{"compound": "amorphous oxide with a metal composition of In:Ga:Zn = 2:1:1", "system": "Zn atom (bonded to 4 O; to 5 O without the defect; 2.19 Å from the defect) at an O vacancy holding one H (charge -1; as H on metal; the missing O was bonded to 3 In and 1 Zn; nearest metals In at 1.8 Å, In at 2.1 Å, Zn at 2.2 Å, In at 2.3 Å and Ga at 3.2 Å)", "method": "HSE06 on r2SCAN geometries", "remark": "such values missed their lab check; a learned potential made the glass; it may ionize in a larger cell; metals trap two of the electrons, and in HSE06 such forms are almost never as stable as charge +1", "C_Q(⁶⁷Zn) [MHz]": 43.7}
{"compound": "hydroxylated rutile-phase SnO2(110) bearing 4.7 terminal and 4.7 bridging OH groups per nm²", "system": "reaction O-H* + SnMe4 → O-SnMe3* + CH4 (first ligand exchange), 1.29 nm² surface cell", "method": "transition-state theory on HSE06-D3(BJ)//r2SCAN+rVV10", "remark": "r2SCAN+rVV10 missed its lab check on barriers; sensitive to the slab's thickness", "lg(k/s⁻¹), adsorbed state → TS, at 100 °C": -2.7, "lg(k/s⁻¹), adsorbed state → TS, at 200 °C": 0.5, "lg(k/s⁻¹), adsorbed state → TS, at 300 °C": 2.6, "lg(k/s⁻¹), adsorbed state → TS, at 400 °C": 4.0}
{"compound": "amorphous oxide with a metal composition of In:Ga:Zn = 3:1:1", "system": "Zn atom (neighbours O at 1.90, 1.91 and 1.94 Å; nearest metal In at 2.97 Å; 3.68 Å from the defect) at interstitial H (charge +1; as a hydroxyl; nearest metals Ga at 2.4 Å, In at 2.6 Å, In at 2.7 Å, Zn at 2.8 Å and In at 3.0 Å)", "method": "r2SCAN ΔSCF", "remark": "not checked against measurements; a learned potential made the glass; without the cell's charged background, about 0.2 eV higher per unit of positive charge", "Zn 2p core-level shift (CLS) from the mean Zn binding energy in the pristine film [eV]": 0.49}
{"compound": "amorphous In-Zn oxide (In:Zn = 2:1)", "system": "Zn atom (bonded to 4 O; 3.49 Å from the defect) at interstitial H (charge +1; as a hydroxyl; nearest metals Zn at 2.4 Å, In at 2.6 Å, In at 2.8 Å, In at 2.8 Å and In at 3.4 Å)", "method": "r2SCAN meta-GGA", "remark": "not checked against measurements; a learned potential made the glass; includes a lasting rearrangement of the glass; without the cell's charged background, about 0.2 eV higher per unit of positive charge; with the core hole its sign may differ", "initial-state contribution to the Zn 1s binding energy shift from the average over Zn atoms in the defect-free film [eV]": 0.07, "defect-induced initial-state shift in the Zn 1s binding energy of the same atom [eV]": -0.05}
{"compound": "ZrSi2(0 0 1) slab", "space_group": "Cmcm, #63", "system": "C49 structure, axes c < a < b, 18.3 Å slab, relaxed in the 1×1 cell, cut between atomic planes 1.83 Å apart, with Zr and Si outermost on both sides, for the Zr atom 0.20 Å below the outermost atom", "method": "r2SCAN meta-GGA", "out-of-plane displacement Δz from the bulk site (positive outward) [angstrom]": -0.07, "in-plane displacement from the bulk position [angstrom]": 0.01, "Bader effective charge Q [e]": 1.42, "nearest Zr–Si separation [angstrom]": 2.667}
{"compound": "N2H4* → NH2NH* + H* on Mo(110) already carrying 2.7 × 10¹⁴ N(CH3)2/cm²", "system": "surface cell area 1.12 nm²", "method": "RPBE//rev-vdW-DF2", "remark": "not checked against measurements", "ΔE of reaction with adsorbates at infinite separation [eV]": -1.33}
{"compound": "glassy Y2O3", "system": "one Ar atom, lowest-energy site in one cell, centered 2.04 Å from the nearest atom of the pristine glass, shortest contact Ar–O 2.91 Å", "method": "rev-vdW-DF2 on r2SCAN+rVV10 geometries", "remark": "not checked against measurements; a learned potential made the glass; bonds of the glass change", "dissolution energy (referenced to the free gas, negative if favorable) [eV]": 0.50}
{"compound": "monoclinic Ga2O3", "system": "complex formed by Hf replacing Ga and a vacant Ga site, Ga sites: CN = 4 to O, d_avg = 1.84 Å, and CN = 4 to O, d_avg = 1.84 Å, M = 1 μB (q = -1), 0 μB (q = -2), metastable at q = -2", "method": "DD-r2SCAN", "remark": "it has rearranged away from the named sites; one charge is never the lowest (negative U)", "(-/2-) defect level above the top of the valence band [eV]": 3.04, "(-/2-) defect level below the bottom of the conduction band [eV]": 2.50}
{"compound": "the reaction CH3NH2* → CH3* + NH2* on Al/Ru-terminated RuAl(110)", "method": "rev-vdW-DF2", "remark": "not checked against measurements", "ΔE of reaction with adsorbates at infinite separation [eV]": -0.18}
{"compound": "reaction Pt(CH3)F5* + H* → PtF5* + CH4* on the Pt(111) surface", "method": "optB88-vdW//rev-vdW-DF2", "remark": "the same calculation in rev-vdW-DF2 missed its lab check; the saddle is only one stage's, and another may be higher; DFT didn't follow the whole path", "E_act vs. separately adsorbed reactants [eV]": 1.79}
{"compound": "amorphous Si4O5N2", "system": "reaction Si-N + HBr → Si-Br + H-N of one molecule with one Si-N bond, mean over 3 typical bonds", "method": "rev-vdW-DF2 on r2SCAN+rVV10 geometries", "remark": "barely checked against measurements; a learned potential made the glass; probably about 0.2 eV too low, to judge by coupled cluster on molecules; many such bonds gave no path; at some sites the attacked bond doesn't fully break", "barrier height ΔE‡ relative to the infinitely separated molecule and glass [eV]": 1.71, "activation energy relative to the molecule's lowest-energy state next to the bond [eV]": 1.66}
{"compound": "alpha-Al2O3", "space_group": "R-3c", "system": "F on O's site next to F on O's site, charge -1, spin 1/2, about C1 symmetry, nucleus: O with 4 Al at 1.80 to 2.06 Å, 2.97 Å from the atom with the most spin", "method": "r2SCAN on HSE06 geometries", "remark": "this charge is never the stable one", "atomic spin population (Voronoi partitioning) [electrons]": 0.065}
{"compound": "wurtzite ZnO with Cd on 8.33% of the cation sites", "system": "(0001) film at +1% biaxial strain, one quasi-random Zn44Cd4O48 cell, lowest unconstrained path found for polarization reversal in 48 formula units", "method": "r2SCAN+rVV10", "remark": "not checked against measurements", "ferroelectric switching barrier [meV per formula unit]": 60.0}
{"compound": "gaseous SCl", "system": "name: sulfur monochloride", "method": "binary-encounter-Bethe (BEB) theory on G0W0 levels//ωB97X-D3(BJ)", "remark": "not checked against measurements", "⟨σ_ion v⟩ for Maxwellian electrons at kT_e = 2 eV [m³/s]": 2.2e-16, "⟨σ_ion v⟩ for Maxwellian electrons at kT_e = 3 eV [m³/s]": 1.7e-15, "⟨σ_ion v⟩ for Maxwellian electrons at kT_e = 5 eV [m³/s]": 1.1e-14, "⟨σ_ion v⟩ for Maxwellian electrons at kT_e = 10 eV [m³/s]": 5.4e-14}
{"compound": "InP(110) (bare)", "system": "gain peak (mostly the antisymmetric C-H stretch of CH3 bonded to Si) in the infrared difference spectrum (after less before, reacting groups only, field normal to the surface, 20 cm-1 line width) of the step SiMe3(NMe2) → SiMe3* + NMe2*, cell area 1.5 nm²", "method": "r2SCAN+rVV10", "remark": "the product may have lower forms", "harmonic normal-mode frequency [cm^-1]": 3079}
{"compound": "InAs (110) surface, no adsorbates", "system": "etch step (*As)2(*AsH)InF → the surface without it + InF(g) (InF leaving; once the site has reacted with 1 HF), 1.57 nm² surface cell", "method": "HSE06-D3(BJ)//r2SCAN+rVV10", "remark": "not checked against measurements; it's only for a move to another site", "ΔEr for forming the adsorbed products, before they desorb [eV]": 1.60}